Crystal & Symmetry & System & Functional & Remark & Result \\
\hline
titanium technetium antimonide (TiTc$_{2}$Sb) & #225 & (210) facet & PBEsol & - & work function 4.22 eV \\
InAsS$_{3}$ & #36 & (010) facet & band alignment in G0W0 (on r²SCAN's bands) & - & ionisation energy by G0W0 6.56 eV; electron affinity by G0W0 at the most stable face 5.02 eV \\
Ag$_{2}$HgGeTe$_{2}$S$_{2}$ & #42 & (001) facet & r²SCAN+rVV10 & - & surface energy 0.41 J/m² \\
lanthanum iridium oxide (La$_{4}$IrO$_{7}$) & #12 & - & r2SCAN & the magnetic order is undecided & largest atomic moment 0.17 μB; magnetisation 0.02 T; size of the spin polarisation at Fermi level 26 %; lead of parallel spins over the best other order 0.0 meV per magnetic atom \\
Ta-Pd-Zn compound TaPd$_{6}$Zn & #123 & - & r2SCAN & - & theoretical band gap 0.00 eV \\
FeCo2Ga3 & P4/mmm & - & r2SCAN & - & magnetic moment 0.00 μB per atom \\
Ni$_{2}$GaO$_{2}$(BO$_{3}$) ludwigite & - & - & r²SCAN+U & - & density 5.53 g/cm³; energy above competing phases -22 meV/atom \\
Fe$_{2}$O(PO$_{4}$) & #15 & (213) facet & r2SCAN & - & surface energy 1.21 J/m² \\
forsterite (magnesium orthosilicate) & - & aluminum dopant on a silicon site & the study of a defect (r²SCAN, along one configuration coordinate) & - & width of the defect's emission band at half its height, at 300 K 0.79 eV; defect's Huang-Rhys factor 20.2 \\
Bi$_{4}$As$_{2}$Se$_{3}$ & #164 & chlorine dopant on a selenium site & a hydrogen-like model (on r²SCAN+rVV10's band mass) & a hydrogen-like estimate & defect's deepest level by HSE06, from the nearer band edge 0.00 eV; Cl's donor level below the conduction-band bottom, by HSE06 0.00 eV \\
Pd-Cu-Au compound Pd$_{20}$CuAu$_{15}$ & #12 & NM calculation & r2SCAN & - & density 14.90 g/cm³; cohesive energy 3.87 eV/atom; states at Fermi level 0.852 per eV per atom \\
CsLaMo2O8 & C2/c & Nb on Mo's site & r²SCAN, against HSE06's band edges & - & defect's donor level, below the conduction-band bottom 3.42 eV; defect's deepest level, from the nearer band edge 1.34 eV; defect's acceptor level, above the valence-band top 1.34 eV; defect's classical barrier to capture 1.05 eV; peak energy of the acceptor's emission 2.30 eV \\
ordered Cd$_{0.8}$Zn$_{0.2}$S & #160 & - & G0W0 with spin-orbit coupling & - & theoretical band gap 2.43 eV \\
open-framework silicon (Si24) & - & - & r2SCAN & - & formation energy 0.11 eV per atom \\
Ag$_{2}$C$_{3}$Se$_{3}$ & #2 & (110) facet & the study of adsorption in HSE06+D4 (starting from r²SCAN's structures) & at this coverage & adsorption energy of H by HSE06+D4 -0.153 eV \\
zinc ruthenium oxide (Zn$_{3}$Ru$_{4}$O$_{12}$) & #204 & - & r2SCAN & - & density 6.41 g/cm³; energy above competing phases 93 meV/atom; cohesive energy 4.55 eV/atom; states at Fermi level 0.24 per eV per atom \\